Calculated properties

[rigid-ion Morse (force field)] theta-Al2O3, uniaxial strain ε = -0.5% along [010]: lowest optical phonon at the zone centre (negative if imaginary) = 180.5 cm⁻¹
[DFT (PBEsol)] O6 Pb2 Sb1 Sc1 [P4/mmm]: bulk modulus = 158 GPa
[rigid-ion Morse (force field)] Ba1 O6 Sn1 Sr1 Zr1 [P42/m] (remark: doubtful; without LO-TO splitting): highest zone-center phonon frequency = 904 cm⁻¹
[r2SCAN+rVV10] alpha-GeSe [Pnma], uniaxial strain ε = +0.75% along [001]: mean electron effective mass = 0.25 electron masses
[SCAN] TiNbAlC [P-3m1], +3.6% uniaxial strain along [0001], other dimensions held: calculated band gap = 0.0 eV
[DFT (PBE)] MnS (manganese sulfide) [Fm-3m]: density of states within about 0.2 eV of the Fermi level = 0.531 states/eV per atom, mean Fermi velocity = 5.424 10⁵ m/s, spin polarisation near the Fermi level = -6.30 %, largest spin moment on one atom = 4.062 μB [measured: MnS (α, Fm-3m): ordered moment = 5 μB (for Mn, low temperature, neutron diffraction)]
[DFT (r2SCAN)] In6AlGaS8 (indium aluminum gallium sulfide) [Amm2]: lattice constant a = 11.22 Å, lattice constant b = 11.70 Å, lattice constant c = 6.289 Å, density = 4.189 g/cm³, mean distance to the nearest neighbour = 2.476 Å, shortest distance from Ga to its first shell of neighbours = 2.287 Å
[DFT (r2SCAN)] Al5InN6 (aluminum indium nitride) [P2/m] (remark: doubtful): mean electron effective mass = 0.37 electron masses
[DFT (PBEsol)] Ge1 Hf1 O4 [P-421m]: hole mass (harmonic mean over directions) = 1.873 m_e, shear modulus (Hill average) = 115.7 GPa, Young's modulus (Hill average) = 296.0 GPa, elastic constant C11 = 288.8 GPa, elastic constant C12 = 181.4 GPa
[DFT (PBEsol)] NiCuAl2 intermetallic [P4/mmm]: resistivity times mean free path, ρλ (mean over directions) = 10.05 10⁻¹⁶ Ω m², resistivity times mean free path, ρλ (in the basal plane) = 9.979 10⁻¹⁶ Ω m², resistivity times mean free path, ρλ (along c) = 10.19 10⁻¹⁶ Ω m², Poisson's ratio (Hill average) = 0.306, longitudinal speed of sound in a polycrystal = 6.397 km/s, transverse speed of sound in a polycrystal = 3.379 km/s
[DFT (PBE)] TiC3O8 [C2/m]: lowest optical phonon at the zone centre (negative if imaginary) = -860.3 cm⁻¹
[DFT (PBEsol)] S1 Sn2 Te1 [Cm], uniaxial strain ε = -1% along [100]: calculated band gap = 0.0 eV
[DFT (r2SCAN)] S5 Se3 Sn4 [Cm], Cm configuration, 33% heteroatomic pairs (remark: doubtful): mean electron effective mass = 0.33 electron masses
[PBE+D3(BJ)] Hf1 S2 Se2 Zr1 [Cm], uniaxial strain ε = +0.75% along [001]: lattice constant a = 13.43 Å, lattice constant b = 3.669 Å, lattice constant c = 6.403 Å, density = 5.895 g/cm³, mean distance to the nearest neighbour = 2.584 Å, shortest distance from Se to its first shell of neighbours = 2.672 Å
[PBEsol+D3] zinc-blende InAs [F-43m], -3% biaxial strain in the (001) plane: energy relative to the unstrained cell = 12.14 meV/atom, mean in-plane stress, positive in tension = -2.412 GPa
[GLLB-SC] Sc2GaAlO6 [P-6m2], at 4 GPa: mean electron effective mass = 0.64 electron masses
[DFT (LDA)] Sn3Si (tin silicide) [P-4m2], (100) plane strained biaxially by -3%: volume = 29 Å³ per atom
[DFT (PBEsol)] Se2 Sn1 Te2 Zr1, nanosheet (remark: doubtful): density of states within about 0.2 eV of the Fermi level = 0.217 states/eV per atom
[DFT (PBEsol)] PtNi4Si5 (platinum nickel silicide) [P4/mmm]: formation energy = -0.3 eV per atom
[rVV10] CoPbH3 (cobalt lead hydride) [Cmcm]: volume = 12 Å³ per atom
[PET-OMat-S (machine-learned potential)] MnFePt6 intermetallic [P4/mmm]: volume = 15 Å³ per atom
[hybrid DFT (HSE06)] Na1 Nb1 O6 Sb2 [P4mm]: calculated smallest direct gap = 2.175 eV
[DFT (PBE)] HfZrS4 [P-4m2]: mean electron effective mass = 0.52 electron masses
[DFT (PBE)] SnWO5 (tin tungsten oxide) [Pmn21], uniaxial strain ε = -2.4% along [001]: mean electron effective mass = 0.69 electron masses
[SCAN] cubic PbTiO3 (remark: doubtful): mean electron effective mass = 0.72 electron masses
[DFT (PBEsol)] Au2In3Sb (gold indium antimonide) [R3m], (0001) plane strained biaxially by -1%: strain normal to the (0001) plane = 1.189 %
[DFT (PBE)] PbSn3S8 (lead tin sulfide) [Cmmm]: density of states within about 0.4 eV of the Fermi level = 0.365 states/eV per atom
[DFT (PBE)] InCuO (indium copper oxide) [Pma2]: formation energy = -0.5 eV per atom
[PET-MAD-S 1.6 (machine-learned potential)] YSc2In3N6 (yttrium scandium indium nitride) [C2/m]: volume = 12 Å³ per atom
[hybrid DFT (HSE06)] GeSb2Te4, sheet, +1% biaxial strain in its plane (remark: doubtful): ionization potential = 4.8 eV
[r2SCAN+D3(BJ)] ScHO2 [Cmc21], at 4 GPa: calculated smallest direct gap = 5.008 eV
[AM05] LiGaGe [P63mc]: calculated band gap = 0.0 eV